DFT results

* NdPd2Sn2 [No. 139]: PET-OMat-S (machine-learned potential) formation energy -0.72 eV/atom
* Ti2PtAl3 [No. 65]: optB88-vdW (remark: doubtful: it includes the strain energy of another functional's geometry) formation energy -0.68 eV/atom
* PtPdRu6Si4 [No. 6]: PET-OMat-S (machine-learned potential) volume 13.5 Å³/atom
* La2PdAs2 [No. 194], P = 1 GPa: PET-OMAD-S (machine-learned potential) volume 24.2 Å³/atom
* Sr2CuSb2O8 [No. 12], lattice parameters set to Sr2CuP2O8 values: LDA net magnetic moment 0.02 μB/atom
* Ca5CrSe6 [No. 12]: PBEsol volume 24.1 Å³/atom
* Fe3IrSi4 [No. 146]: r2SCAN volume 11.6 Å³/atom
* RuGe [P6/mmm], on the lattice of FeGe: PET-OMat-S (machine-learned potential) shear modulus (Hill average) 61.18 GPa, Young's modulus (Hill average) 173.1 GPa, elastic constant C11 488.6 GPa, elastic constant C12 424.7 GPa, elastic constant C13 220.8 GPa, elastic constant C33 417.4 GPa
* Co5Ni3 [Cmmm]: PBEsol+SOC density of states within about 0.2 eV of the Fermi level 1.132 states/eV per atom, largest spin moment on one atom 1.674 μB, largest orbital moment on one atom, in size 0.079 μB
* SrTa2O6 [C2/m]: PBEsol hole mass (harmonic mean over directions) 1.177 m_e
* BaMoO4 [I41/a], at 16 GPa: PET-OMat-S (machine-learned potential) volume 14.4 Å³/atom
* Ti7Mo6 [No. 166], (0001) in-plane biaxial strain of +0.75%: MACE-MPA-0 (machine-learned potential) energy relative to the unstrained cell 1.652 meV/atom, mean in-plane stress, positive in tension 2.075 GPa
* V2Ti2O7 [No. 227]: HSE12s theoretical band gap 3.30 eV
* hexagonal ditantalum nitride [No. 162], (0001) in-plane biaxial strain of +1.5%: rSCAN density of states within about 0.2 eV of the Fermi level 0.333 states/eV per atom
* Ge6SnSe8 [No. 148], shear strain of +2.4% between the [1-100] and [0001] directions: HSE06 theoretical smallest direct gap 0.945 eV
* Ba3Sr5Mg [No. 44], (010) in-plane biaxial strain of +0.75%: MS1 density of states within about 0.2 eV of the Fermi level 1.057 states/eV per atom
* Zr2Sn [P4/nmm]: PBEsol formation energy -0.54 eV/atom
* MnCoPd2Ni8 [P-1], +2.4% biaxial strain in the (001) plane, other dimensions held: r2SCAN (remark: doubtful: the cells may be in different spin or electronic states, so their differences needn't come from the stated change) shortest distance from Pd to its first shell of neighbours 2.528 Å
* Ti2CrMo [No. 123]: MACE-MPA-0 (machine-learned potential) shear modulus (Hill average) 23.20 GPa, Young's modulus (Hill average) 65.58 GPa, elastic constant C11 161.2 GPa, elastic constant C12 127.6 GPa, elastic constant C13 94.54 GPa, elastic constant C33 181.3 GPa
* ZnAl4As4S [R3m]: GW (G₀W₀@r²SCAN) theoretical smallest direct gap 2.601 eV
* TaPtS2Se2 [No. 10]: optB88-vdW density of states within about 0.2 eV of the Fermi level 0.518 states/eV per atom
* ordered PbS0.5Te0.5 [No. 26]: WC theoretical band gap 1.02 eV
* Ag2HgSiSeTe3 [No. 8], 67% unlike-species pairs, Cm ordering: PBEsol (remark: doubtful: the gap is so narrow that the bands may be crossed or inverted) theoretical band gap 0.12 eV
* SnGeSi8 [Imm2]: GFN1-xTB (tight binding) theoretical band gap 0.21 eV
* AgAuIn4 [No. 40]: PBEsol (remark: doubtful: the cells may differ in a second way, such as a distortion that only some of them made, so their differences needn't come from the stated change) energy relative to the P-6m2 order -7.508 meV/atom
* ZnAg2SnS4 [No. 23]: PET-OMAD-S (machine-learned potential) (remark: doubtful: it relaxed to a cell whose proportions differ from the given one's by over 8%) lowest optical phonon at the zone centre (negative if imaginary) 11.30 cm⁻¹
* TiCrIrZn [F-43m]: WC theoretical band gap 0.00 eV
* AgCuBr6 [No. 149]: PET-MAD-S 1.6 (machine-learned potential) volume 26.1 Å³/atom
* ordered Ge0.5Si0.5O2 [No. 1]: MACE-MPA-0 (machine-learned potential) energy relative to the Cm order with 75% unlike pairs 1.569 meV/atom
* Fe2Ni2OsIr7 [No. 35]: HISS theoretical band gap 0.00 eV
* SnZn3 [No. 221]: r2SCAN theoretical band gap 0.00 eV
* ZrTaMo2S8 [No. 25], (010) in-plane biaxial strain of +2%: LDA density of states within about 0.4 eV of the Fermi level 0.548 states/eV per atom